DFT results

Calculations on Ni3InSnSe2(0001) (space group R-3m, no. 166) (spin-paired calculation) with r²SCAN+rVV10 yield an E_surf of 0.71 J/m^2.
With r²SCAN+D3, we obtain for CdSe (space group P3221) an integrated intensity of the strongest infrared band of 113 km/mol per formula unit, a total integrated infrared absorption intensity per unit volume of 9.04 km/mol per Å³, a ratio of strongest-line to total infrared intensity (I_max/I_tot) of 26 % and a maximum zone-center phonon frequency without the nonanalytic correction of 203 1/cm.